DFT results

When monoclinic Al2In3Sb3As2 (Cm) (at 1 GPa) is calculated with PBEsol, the calculated bandgap energy is 0.2 eV.